## sapphire (Al2O3), Zn_Al-Ge_Al associate, charge +1, spin 1/2, about C1 symmetry, nucleus: Zn with 6 O at 1.92 to 2.18 Å, part of the defect, 2.08 Å from the atom with the most spin
DFT-HSE06 results
remark: the isotropic part lacks core polarization
principal component of A(⁶⁷Zn) with the smallest absolute value: -52.0 MHz
zinc-67 hyperfine interaction along the principal axis of intermediate coupling strength: -53.6 MHz
zinc-67 hyperfine interaction along the principal axis of strongest coupling: -109 MHz

## wurtzite ZnO in P6_3mc, vanadium atom occupying a zinc lattice site, charge +1, spin 1, about C3v symmetry, nucleus: Zn with 4 O at 1.95 to 2.02 Å, 3.27 Å from the atom with the most spin, mean of 6 alike
DFT-HSE06 results
remark: the isotropic part lacks core polarization
principal component of A(⁶⁷Zn) with the smallest absolute value: 2.46 MHz
zinc-67 hyperfine interaction along the principal axis of intermediate coupling strength: 2.49 MHz
zinc-67 hyperfine interaction along the principal axis of strongest coupling: 3.08 MHz

## w-AlN, Zn_Al-Zn_Al associate, charge 0, spin 1, about Cs symmetry, nucleus: Zn with 4 N at 1.97 to 2.20 Å, part of the defect, 2.2 Å from the atom with the most spin
DFT-HSE06 results
remark: sensitive to the k-mesh; the isotropic part lacks core polarization
principal component of A(⁶⁷Zn) with the smallest absolute value: -16.5 MHz
zinc-67 hyperfine interaction along the principal axis of intermediate coupling strength: -29.5 MHz
zinc-67 hyperfine interaction along the principal axis of strongest coupling: -30.4 MHz